Calculated properties

formula  system  functional  remark  result
clean Cu(111)  one impact of a neutral 50 eV Ar atom, target at 0 K, bombarded at 75° to the normal, line of incidence 1.68 and 0.98 Å from two Cu atoms in the top surface plane, depth zero at the highest host atom, negative on the vacuum side  r²SCAN molecular dynamics  one trajectory, not a mean  potential energy change at 25.9 fs 0.04 eV; potential energy change at 30.1 fs 0.10 eV; potential energy change at 59.7 fs 2.48 eV; potential energy change at 74.4 fs 4.25 eV; potential energy change at 85.8 fs 1.76 eV; potential energy change at 115.9 fs 1.31 eV
clean Co(0001)  band of the symmetric C-H stretch of CH2 bonded to C and S (one mode per cell) at the reacting site after the step EtSH → SEt* + H* (EtSH dissociates at a bond to H), 0.8 nm² surface cell  rev-vdW-DF2  not checked against measurements; the product may have lower forms  I_IR per cell (E ⊥ surface) 1.6 km/mol
a 3-atom Mn cluster on α-cristobalite SiO2(101) with 4.9 F per nm²  lowest flat-lying form  r²SCAN+rVV10  the flat form isn't level  minimum Mn–Mn distance within the cluster 2.76 angstrom; d_min to surface F 2.71 angstrom; net atomic charge summed over the cluster, Bader method 0.15 e; net spin magnetization of the cluster by Hirshfeld partitioning 14.8 μB; E_adh (vs. isolated cluster at its as-adsorbed geometry, positive if bound) 0.35 eV
cleavage of hydrogen from surface-bound AlHCl2, with AlCl2 and H both staying adsorbed, on NiAl(100) terminated by aluminum  -  RPBE//rev-vdW-DF2  this method puts whole depositions too far uphill  reaction energy with each species adsorbed separately -0.17 eV
(CH3)3CNH2* → CH3C(CH2)(CH3)NH2* + H* on Mo(110) already carrying 2.7 × 10¹⁴ CH2CHCH2/cm²  supercell area of 1.12 nm²  rev-vdW-DF2  this method missed its lab check on clean surfaces' barriers  barrier height from the adsorbed reactant to the transition state 0.62 eV; ΔE_a,app (covered − clean), with gas-phase reference states 0.43 eV
amorphous mixed oxide of indium, gallium and zinc in the atomic proportions 5:1:6  Zn atom (bonded to 5 O at 1.97 to 2.20 Å), pristine, quenched model 5  r²SCAN with semicore states  such values missed their lab check; a learned potential made the glass  ⁶⁷Zn quadrupolar coupling constant C_Q -7.3 MHz
the aqueous cleavage of the Si-Cl bond of Si(SiH3)3-Cl (a cluster model of silicon after a halogen's etch) by HF2⁻  1 further explicit water, etchant at 1 mol/L, associative path  r²SCAN-D4/SMD//B3LYP-D4  this method missed its lab check; with so few waters the separated reactants lie too high, so the etchant seems too reactive  Gibbs energy change ΔG for forming the prereaction complex from the separated reactants at 25 °C 17.0 kJ/mol; ΔG_TS1 relative to the sum of the isolated reactants (Si–F bond making, T = 25 °C) 20.7 kJ/mol; relative Gibbs energy of the intermediate adduct (25 °C, separated reactants taken as zero) -6.5 kJ/mol; Gibbs energy ΔG of the post-reactive complex relative to the reactants at infinite separation (25 °C) -16.5 kJ/mol
Ga dangling bond (backed by two As and one O) with added NH2 near the interface of Al2O3 on cation-terminated In0.5Ga0.5As(001)  bottom cation-terminated (001) In0.5Ga0.5As/Al2O3 interface #2, site 0.3 Å into In0.5Ga0.5As  DFT-r2SCAN  one site in one model; the passivant also bonds to other atoms; this method missed its lab check  d(N-H), q = 0 1.019 angstrom; harmonic N-H stretch wavenumber, charge state 0 3448 1/cm; anharmonic N–H stretch-mode frequency at charge state 0 3293 1/cm; harmonic N-D bond-stretching wavenumber, charge state q = 0 2519 1/cm; anharmonic N–D stretching-mode wavenumber (q = 0) 2436 1/cm